{"formula": "Mg4SnSiO8", "sg": "F-43m", "case": "neutral O vacancy (next to 1 Si), 28-atom cell, from the pure elements", "xc": "SevenNet-0 (machine-learned potential)", "E_f [eV]": 6.45}
{"formula": "In₃Al₂P₃As₂", "sg": "Cm, no. 8", "case": "neutral missing As atom (v_As) (next to 4 Al), supercell size: 30 atoms, reference: pure elements", "xc": "SevenNet-0+D3(BJ) (machine-learned potential)", "E_f [eV]": 3.63}
{"formula": "TiSiC₂", "sg": "P3m1, no. 156", "case": "neutral Si-on-C antisite defect (Si_C) (next to 3 Si and 1 Ti), supercell size: 36 atoms, reference: pure elements", "xc": "MACE-MPA-0 (machine-learned potential)", "E_f [eV]": 1.37}
{"formula": "ordered Al₀.₂₅Ga₀.₇₅P", "sg": "P-43m, no. 215", "case": "neutral P-on-Ga antisite defect (P_Ga), supercell size: 32 atoms, reference: pure elements", "xc": "PET-OMat-S+D3(BJ) (machine-learned potential)", "E_f [eV]": 2.54}
{"formula": "Na3AgIn2", "sg": "Fd-3m", "case": "neutral In interstitial, 24-atom cell, from the pure elements", "xc": "PBEsol", "E_f [eV]": 0.66}
{"formula": "W₃MoS₇Se", "sg": "P3m1, no. 156", "case": "neutral Se interstitial (Seᵢ), supercell size: 48 atoms, reference: pure elements", "xc": "MACE-MPA-0 (machine-learned potential)", "remark": "doubtful: it includes the strain energy of another functional's geometry", "E_f [eV]": 3.39}
{"formula": "lanthanum hexaboride (LaB₆)", "sg": "Pm-3m, no. 221", "case": "neutral La interstitial (Laᵢ), supercell size: 28 atoms, chemical potential limit: La-rich", "xc": "SevenNet-l3i5 (machine-learned potential)", "E_f [eV]": 6.43}
{"formula": "tetragonal germanium dioxide", "case": "neutral missing Ge atom (v_Ge), supercell size: 24 atoms, chemical potential limit: O-rich", "xc": "LDA", "remark": "doubtful: it includes the strain energy of another functional's geometry", "E_f [eV]": 6.08}